Simulation summary

Formula; Symmetry; System; Method; Remark; Result
CH3NCCH2* → CH3NCCH* + H* on Ru(10-11); -; -; r²SCAN+rVV10//rev-vdW-DF2; not checked against measurements; reaction energy at infinite separation of the adsorbed species -0.40 eV
cleavage of the Ge–O bond by HF in water for the Ge(OH)3-OGeH3 cluster model of GeO2; -; 3 further explicit waters, etchant at 1 mol/L, associative path; LC-ωPBE-D3(BJ)/SMD//B3LYP-D4; "this method missed its lab check; in ωB97M-V/SMD it lies below a neighboring minimum, so is no barrier from that side"; G(TS2) − G(separated reactants) for H transfer at 25 °C 17.9 kJ mol⁻¹
amorphous WO3 with 4.1 × 10¹⁴ OH/cm² (model of W native oxide); -; "reaction O-H* + SiMe2(NMe2)2 → O-SiMe2(NMe2)* + HNMe2 (with further changes of bonds; SiMe2(NMe2)2 = bis(dimethylamino)dimethylsilane), 1.46 nm² cell, gas at 10 Pa"; transition-state theory on optB88-vdW//r²SCAN+rVV10; "r2SCAN+rVV10 missed its lab check on sticking probabilities; a lower path may exist; one patch of a glass that a learned potential made; other bonds change too; the saddle may be that of another motion"; "log10(net TOF / s⁻¹) at 150 °C, without competing reactions 4.3; log10(net TOF / s⁻¹) at 250 °C, without competing reactions 4.3; log10(net TOF / s⁻¹) at 350 °C, without competing reactions 4.2; log10(net TOF / s⁻¹) at 450 °C, without competing reactions 4.2"
AlH(CH3)2Cl(ads) → AlH(CH3)Cl(ads) + CH3(ads) on mixed-terminated (Al/Rh) RhAl(110); -; -; optB88-vdW//rev-vdW-DF2; "the same calculation in rev-vdW-DF2 missed its lab check; a bond is so stretched that an adsorbate may be little more than its pieces; only an estimate, as no saddle converged; the top lies below the separated reactants or products"; activation energy from the adsorbed reactant -0.01 eV
β-Si3N4(0001) with 6.0 NH2 and 6.0 NH per nm²; -; band of the symmetric N-H stretch of NH2 bonded to Si (one mode per cell) at the reacting site after the step Mo(CO)6 → Mo(CO)5* + CO, 1.5 nm² cell; r²SCAN+rVV10; "not checked against measurements; the product may have lower forms"; absolute IR intensity A per cell (E-field perpendicular to the surface) 0.7 km/mol
Rh(CO)2* dissociation into Rh(CO)* and CO* on Rh(211); -; -; optB88-vdW//rev-vdW-DF2; this method puts whole depositions too far uphill; reaction energy at infinite separation of the adsorbed species -0.12 eV
gaseous RhBr(CO); -; name: bromo(carbonyl)rhodium; ωB97M-V//ωB97X-D3(BJ); the singlet is spin-contaminated, so the true gap may differ much; singlet–triplet electronic energy gap (ES − ET) 0.16 eV
an isolated pair of neutral Ti and Cs atoms; -; lowest electronic state found, head-on collision, by centre-of-mass energy; scalar-relativistic MP2; not checked against measurements; minimum approach distance at an energy of 3000 eV 0.4325 Å
interstitial O in amorphous InGaZnO4; -; at a site where it rests at charge 0 as a peroxide ion, with O bonded to Ga at 1.86 Å, Ga at 2.25 Å, and O bonded to Zn at 1.92 Å; DD-PBE0; "a learned potential made the glass; not checked against measurements, and a related check on crystals missed; a single hole may be bound too weakly; one site in one model; includes a lasting rearrangement of the glass"; correlation energy U -0.12 eV
amorphous HfO2 (6.7 F nm⁻²); -; reaction Hf(PMe3)2* + 4 F* → Hf vacancy + HfF4(PMe3)2(g) at a top Hf atom (originally bonded to 5 F and 1 O), 1.19 nm² cell; ωB97M-V//r²SCAN+rVV10; "not checked against measurements; a state may be metastable; crowded by its periodic images; one patch of a glass that a learned potential made; the surface is metastable, as it has a lower form"; desorption energy of the etching product 4.30 eV
freestanding (-111)-oriented monoclinic Hf0.5Zr0.5O2 (P21/c) thin film with a thickness of 6 cation layers; -; Hf and Zr in alternate planes, bare, doped with 1 Ge for Hf per 44 Å² cell, dopants in the outermost cation layer; r²SCAN+rVV10; not checked against measurements; "dopant solution energy (source: rutile GeO2, sink: monoclinic HfO2) 0.448 eV per Ge; change in E_vac(dopant side) − E_vac(far side) due to doping -0.20 eV"
Al2Y; Fd-3m; Y vacancy; r²SCAN + dilute-defect thermodynamics; not checked against measurements; low-T effective defect formation energy, E_f^eff, for the on-stoichiometry crystal 1.76 eV